Simulation summary

crystal  symmetry  system  theory  remark  magnetic moment per atom [Bohr magnetons per atom]
Mg2V3O8  C2/m, #12  (100) surface plane, 14.6 Å slab  PBEsol  -  0.18
TiAu2Cu  P4/mmm, #123  (110) surface plane, 8.4 Å slab  r2SCAN  -  0.27
Co2Cu3Al2  R3m, #160  (11-20) surface plane, 3.9 Å slab  PBEsol  -  0.46
Nb2VSe4  C2/m  (010) surface, 6.9 Å film  HSE06  not the ground state  0.43
Fe4CoPd2Ni  P4mm, #99  (110) surface plane, 9.4 Å slab  r2SCAN  -  1.92
Co3NiO8  R-3m, #166  sheet, 1-layer  LDA  -  0.24
Co3Pt2Al  -  (110) film, ~8 Å slab cut parallel to the {110} planes of the tetragonal parent structure  SOGGA  -  0.83
manganese disulphide  P63mc, #186  sheet, 1-layer  rev-vdW-DF2  -  0.92
CdNiF4  -  (010) film, ~10 Å slab cut parallel to the {110} planes of the tetragonal parent structure  HSEsol  -  0.33
Mn2Ga2Si  P-3m1  -  HSEsol  -  1.12
FeCo2Pt  P4mm, #99  (110) surface plane, 3.7 Å slab  HSEsol  doubtful: the cells may be in different spin or electronic states, so their differences needn't come from the stated change  1.99
cobalt diselenide  -  (001) film, ca. 10 Å thick, outermost selenium exchanged for sulfur  HSE06  -  0.09
Sc4Zr3TiCo8  Pm-3m, #221  -  r2SCAN  doubtful  0.29
KGdTe2  R-3m  (10-10) surface, 7.7 Å film  HSE06  -  1.75
Fe2PdCo6  C2/m, #12  -  r2SCAN  -  1.90
Ti3CrCuTe8  R3m, #160  -  r2SCAN  -  0.24
DyAl3  -  (111) film, about 7 Å thick, with Li for the outermost Dy  r2SCAN  doubtful  0.38
Ta2RuFe3  P63/mmc  (10-10) surface, 8.2 Å film  r2SCAN  -  1.24
Co3Cu  R-3m, #166  -  r2SCAN  -  1.36
NaCl-type plutonium antimonide  -  (001) surface plane, 9.2 Å slab  optB86b-vdW  -  2.51
BaFe2Si2  I4/mmm  (101) surface, 7.6 Å film  PBEsol  -  0.57
VIr2  I41/amd  (101) surface, 11.2 Å film  r2SCAN  -  0.11
YMnSiN  -  (100) film, thickness: approx. 7 Å, indexing: ordered cell, substitution: Co for outermost Mn  LDA  -  0.27
RuIrCo3  Imm2, #44  (010) surface plane, 3.5 Å slab  PBEsol  -  0.98